DFT results

1. cerium iridium germanide CeIrGe$_{3}$ (I4mm), (100) slab, 8.7 Å film: DFT-r2SCAN (remark: doubtful: it includes the strain energy of another functional's geometry) γ$_{surf}$ 1.05 J/m^2
2. barium lanthanum rhodium oxide Ba$_{2}$LaRhO$_{6}$ (Fm-3m), (110) slab, 9.0 Å film: MACE-MPA-0 (machine-learned potential) γ$_{surf}$ 1.05 J/m^2
3. Lu$_{12}$AsPS$_{8}$ (Amm2): HISS (remark: doubtful: the cell and its end members may not have kept one structure) enthalpy of mixing ΔH$_{mix}$ from the Cmcm end members Lu$_{6}$AsS$_{4}$ and Lu$_{6}$PS$_{4}$ 0.251 meV per atom
4. Ni-Ag-Cu-Al compound NiAgCu$_{2}$Al$_{6}$ (Cm), (010) slab, 6.2 Å film: DFT-r2SCAN average nearest-neighbor distance 2.452 angstrom, distance between the top and bottom atomic planes of the slab 4.350 angstrom, closest atom–atom distance 2.346 angstrom
5. Cu-Zn-Bi compound CuZnBi (F-43m), (110) slab, 10.9 Å film: HISS electronic density of states near the Fermi level (within about 0.2 eV) 0.267 states/eV per atom
6. ordered W$_{0.5}$Mo$_{0.5}$Pt$_{2}$ (P4/mmm): PET-OMAD-S (machine-learned potential) E$_{f}$ -0.32 eV/atom
7. Ga2AlBAs4 (Cm), (010) surface, 5.7 Å film: DFT-r2SCAN γ$_{surf}$ 0.77 J/m^2
8. ZnSiO$_{3}$ (zinc metasilicate) (Ibam), Sb$_{Si}$, 1 in 8: DFT-HSE06 ΔE$_{sub}$ 6.39 eV
9. hafnium titanium molybdenum silicide HfTiMoSi$_{6}$ (P2), neutral Hf$_{Mo}$, 36-atom cell: HSE12s electronic density of states near the Fermi level (within about 0.4 eV) 0.231 states/eV per atom
10. silver copper aluminum telluride AgCuAl$_{2}$Te$_{4}$ (I-4), S$_{Te}$, 1 in 16: SOGGA calculated largest eigenvalue gap in the neighborhood of the Fermi level 0.988 eV, calculated HOMO-LUMO energy gap ΔE$_{HL}$ 0.988 eV
11. Sb$_{2}$Se$_{3}$ (antimony selenide) (C2/m): r2SCAN+D3(BJ) calculated E$_{g}$ 0.16 eV; vs lab value: Sb2Se3 (phase not stated): band gap 1.2 eV (direct, approximate value)
12. yttrium gold silicide YAu$_{2}$Si$_{2}$ (I4/mmm): rMS-RPBEl electronic density of states near the Fermi level (within about 0.4 eV) 0.241 states/eV per atom
13. Au-Ag-Sn compound Au$_{4}$Ag$_{4}$Sn (I4/mmm), neutral v$_{Ag}$, 27-atom cell: WC electronic density of states near the Fermi level (within about 0.4 eV) 0.283 states/eV per atom
14. Na2RuF6 (#162), Rb dopant on a Na site (Rb(Na)), 1 of 6 replaced: DFT-HSE06 net spin magnetic moment per cell 6 μ_B, largest single-site spin moment (m$_{max}$) 1.381 μ_B
15. Mg-Sc-Au-In compound MgSc$_{2}$Au$_{4}$In, slab cut parallel to the (11-20) plane, about 12 Å thick ({110} on the underlying cubic axes), with Al for the outermost In: DFT-PBEsol work function φ 4.04 eV
16. zirconium nickel silicide ZrNiSi (P4/nmm), (001) slab, 19.0 Å film: DFT-r2SCAN work function φ 2.99 eV
17. indium aluminum gallium phosphide In$_{3}$AlGaP$_{5}$ (Pm): SOGGA atomic volume 23.0 A^3/atom
18. LaAl (Cmcm), Cd substituting for Al (10-fold site), 1 in 16: vdW-DF3-opt1 (remark: doubtful: it includes the strain energy of another functional's geometry) ΔE$_{sub}$ 0.35 eV
19. Co-Mn compound CoMn (Pm-3m): DFT-r2SCAN unit-cell parameter a 2.843 angstrom, theoretical density 8.232 g/cc, average nearest-neighbor distance 2.462 angstrom, average bond length from Co to its 8 closest atoms 2.462 angstrom
20. Sc-Cu-Ga compound ScCuGa$_{2}$ (Cmcm), (010) slab, 9.6 Å film: optPBE-vdW calculated E$_{g}$ 0.00 eV
21. Ti-Pd compound Ti$_{3}$Pd$_{2}$ (P4/mmm): DFT-HSE06 calculated E$_{g}$ 0.00 eV
22. L21 FeCo$_{2}$Ga: DFT-HSE06 magnetic moment per atom 1.35 Bohr magnetons per atom; vs lab value: saturation moment per atom 1.29 μB (at 4.2 or 5 K)
23. InGaAl3P5 (#160): DFT-r2SCAN hole conductivity effective mass (directional harmonic mean) 0.361 m0
24. ScTiGe4 (Amm2), (010) surface, 5.6 Å film: DFT-PBEsol electronic density of states near the Fermi level (within about 0.2 eV) 0.792 states/eV per atom
25. InGaAsSb (P-4m2), neutral Cu$_{i}$, 32-atom cell, from the pure elements: DFT-HSE06 (remark: doubtful: it includes the strain energy of another functional's geometry) defect formation enthalpy ΔH$_{f}$ 1.43 eV
26. Nb-Rh compound NbRh$_{8}$ (I4/mmm), (001) slab, 3.8 Å film: DFT-HSE06 electronic density of states near the Fermi level (within about 0.2 eV) 1.111 states/eV per atom
27. Ca-Ga compound CaGa$_{4}$ (I4/mmm), (100) slab, 10.8 Å film: DFT-PBEsol (remark: doubtful) electronic density of states near the Fermi level (within about 0.2 eV) 0.348 states/eV per atom
28. hexagonal gadolinium oxide(11-20) surface (P-3m1), 5.6 Å film: PBEsol+SOC largest single-site spin moment (m$_{max}$) 6.730 μ_B, maximum on-site orbital magnetic moment (absolute value) 0.026 μ_B
29. La-In compound La$_{3}$In$_{2}$ (Immm): MACE-MPA-0 (machine-learned potential) polycrystalline shear modulus in the Voigt-Reuss-Hill approximation 18.78 GPa, polycrystalline Young's modulus (Hill) 48.39 GPa, ν (Hill average) 0.288, polycrystalline longitudinal sound velocity 3.086 km/s, transverse acoustic velocity v$_{T}$ in polycrystalline form 1.683 km/s, Debye temperature from elastic wave velocities 175.3 K
30. CaPt$_{7}$Sb$_{2}$P$_{2}$ (I4/mmm), neutral v$_{Sb}$, 24-atom cell: DFT-r2SCAN average outward relaxation of the first-neighbor shell around the defect 0.010 angstrom, largest host-atom relaxation distance 0.088 angstrom
31. SrGe2O5 (C2/c), Rb substituting for Sr, 1 in 4: AM05 net spin magnetic moment per cell 0.990 μ_B, largest single-site spin moment (m$_{max}$) 0.479 μ_B
32. Zr4InN (P2/m), neutral Zr vacancy (site 3 of 5), 24-atom cell: DFT-PBEsol (remark: doubtful: the average over energy may be far from the value at the Fermi level itself, and can even change the other way) electronic density of states near the Fermi level (within about 0.4 eV) 0.785 states/eV per atom